{"compound": "Y4Ir7Ga6 intermetallic", "space_group": "Im-3m", "method": "r2SCAN", "occupation n_4p per Ga atom": 2.2, "centre of gravity of the occupied Ga 4p states with respect to the Fermi energy [eV]": -2.98}
{"compound": "ZrP2Se6", "space_group": "P42/m", "method": "r²SCAN+rVV10", "minimum phosphorus–selenium bond distance d_min [Å]": 2.17, "minimum zirconium–selenium bond distance d_min [Å]": 2.73}
{"compound": "lead gadolinium fluoride (PbGd2F8)", "space_group": "C2/m", "method": "r2SCAN", "net magnetic moment μ [μ_B/atom]": 0.00}
{"compound": "strontium niobium tungsten nitride (Sr2NbWN5)", "space_group": "Cmc21", "method": "r2SCAN", "m*_DOS (electrons) [m_0]": 3.2, "effective DOS N_c (T = 300 K) [cm^-3]": 1.4e+20, "energy of the next conduction band above the lowest one [eV]": 0.05, "hole mass [m_0]": 2.0, "density of states effective mass of holes [m_0]": 2.9, "N_V (300 K) [cm^-3]": 1.2e+20}